## rutile titanium(IV) oxide [P4₂/mnm, no. 136], osmium-on-titanium substitution, charge +1, spin 3/2, about D2h symmetry, nucleus: Ti with 6 O at 1.91 to 2.01 Å, 3.6 Å from the atom with the most spin, mean of 4 alike
DD-PBE0 on HSE06 geometries results
remark: not checked against measurements
⁴⁷Ti quadrupolar coupling constant: -17.2 MHz

## atomic Cl overlayer on θ-CuAl₂(101), Al/Cu-terminated, surface cell area 1.41 nm²
RPBE//rev-vdW-DF2 results
remark: not checked against measurements; the surface itself rearranges; at best metastable in rev-vdW-DF2; lies above a mixture of thinner and denser layers in rev-vdW-DF2; may be far too high, as forms that rebuild the surface were set aside
ΔEf per adsorbate at 10.7 nm^-2 vs. Cl₂(g), mean: -1.51 eV

## a bilayer of GaSe-type Ga2SSe (S-Ga-Ga-Se from the bottom) on SnS2 midway between AbC AccA and AbC BaaB stacking, sites lettered from the bottom, anions in capitals, strained to a common lattice
optB86b-vdW results
remark: not checked against measurements
electrostatic potential jump from the vacuum below to the vacuum above: 300.7 mV

## Si–N bond cleavage in the silicon nitride cluster model Si(NH₂)(OH)₂-NH₂ by two HF molecules in aqueous solution, 3 additional explicit water molecules, 1 M preassociated etchant, alternative associative pathway, not the lowest path found
DLPNO-CCSD(T)/CBS//B3LYP-D4 plus ωB97M-V/SMD solvation results
remark: this method missed its lab check; ωB97M-V's Si-N barriers are far below those from measured etch rates
activation free energy at 25 °C (largest rise from the reactants or any earlier minimum): 48.6 kJ/mol